crystal  space group  functional  remark  lowest zone-centre optic mode frequency (negative when imaginary) [cm⁻¹]
Al$_{5}$NiPdSr  Imm2  PET-OMat-S (machine-learned potential)  -  64.94
BiMgBaH  P4/nmm  MACE-MPA-0 (machine-learned potential)  -  57.19
Sn$_{2}$Zn$_{2}$Sr$_{3}$  Immm  PBEsol  -  44.71
Pd$_{6}$Pt$_{2}$V  Fmmm  PET-OMat-S (machine-learned potential)  -  91.69
Rh$_{3}$MnSc$_{2}$  P$\bar{3}$m1  PET-OMat-S (machine-learned potential)  -  136.0
InY$_{8}$Se$_{4}$  I4/m  PET-OMat-S (machine-learned potential)  -  35.84
tetragonal Al3PdCe  -  PBEsol  -  86.32
Pt6Cu5Al  Cmmm  MACE-MPA-0 (machine-learned potential)  -  73.40
In$_{2}$ZnMg$_{6}$  P$\bar{6}$2m  PET-OMat-S (machine-learned potential)  -  54.62
Co$_{4}$Fe$_{3}$Ge$_{2}$  P$\bar{3}$m1  PBEsol  -  121.3
Co$_{4}$ZrGe$_{6}$  I$\bar{4}$2m  SevenNet-l3i5 (machine-learned potential)  -  75.62
In$_{2}$ScYN$_{4}$  I$\bar{4}$m2  PET-OMAD-S (machine-learned potential)  -  127.2
As$_{2}$SSe$_{2}$  R$\bar{3}$m  rev-vdW-DF2  -  61.26
Pt2AuTe3  P-3m1  PET-MAD-S 1.6 (machine-learned potential)  -  44.69
ZnSr$_{2}$PAs  Cmc2$_{1}$  r2SCAN  -  69.94
Ni$_{4}$Co$_{3}$V  I4/mmm  MACE-MPA-0 (machine-learned potential)  -  137.1
Zn$_{2}$Rh$_{2}$Y  P4/mbm  MACE-MPA-0 (machine-learned potential)  -  15.54
BiCaS$_{2}$Cl  C2/m  MACE-MPA-0 (machine-learned potential)  -  31.18
NiPd$_{2}$Pt$_{3}$Co$_{4}$  P4/mmm  MACE-MPA-0 (machine-learned potential)  -  48.73
Ir$_{4}$Mg  I4/m  PBEsol  -  139.8
Mn$_{5}$Ge  Cmmm  MACE-MPA-0 (machine-learned potential)  doubtful: it relaxed to a cell whose proportions differ from the given one's by over 8%  108.0
IrRh2In4  R-3m  MACE-MPA-0 (machine-learned potential)  -  74.43
V4GeSiN2  P-6m2  PET-OMat-S (machine-learned potential)  -  107.4
InLa$_{3}$Ge  Fmmm  MACE-MPA-0 (machine-learned potential)  -  42.98
GaKH$_{2}$  Cmcm  PET-OMat-S (machine-learned potential)  -  72.32
strontium carbonate  Ama2  MACE-MPA-0 (machine-learned potential)  -  60.81
ZnCd$_{3}$S$_{3}$Te  R3m  PET-MAD-S 1.6 (machine-learned potential)  -  48.56
Co2CuAl2  I4/mmm  MACE-MPA-0 (machine-learned potential)  doubtful: it relaxed to a cell whose proportions differ from the given one's by over 8%  132.5
Sc3Ga4Ge2  P-62m  PBEsol  -  63.59
CoCuK$_{2}$H$_{6}$  P$\bar{3}$m1  SevenNet-l3i5 (machine-learned potential)  -  92.49
WCr2  P63/mmc  PET-OMat-S (machine-learned potential)  -  63.82
V$_{2}$Ti  P6$_{3}$/mmc  MEAM (force field)  -  112.6